[HSE06 ΔSCF on r2SCAN+rVV10 geometries] hydroxylated wurtzite ZnO(0001) (5.6 bridging OH/nm²), surface Zn atom (bonded to 3 O, and to O of the adsorbate; 1.4 Å below the adsorbate-free surface's top heavy atom) beside the adsorbed product of the step O-SnMe(NMe2)2* + H2O → O-SnMe(NMe2)(OH)* + HNMe2 (earlier: SnMe(NMe2)3 binds at O-H and loses NMe2 as HNMe2), adsorbate coverage of 0.92 per nm² (remark: its lab check passed, but had no case like this; the slab has an unscreened polarization field; the slab's own field lowers the top's lines by roughly 0.2 eV against the substrate's; its calibration, in a metal, may not carry over; the product may have lower forms): Zn 2p3/2 core-level binding energy (CLBE, from the surface's pre-adsorption vacuum level, aligned to one measured peak) = 1024.19 eV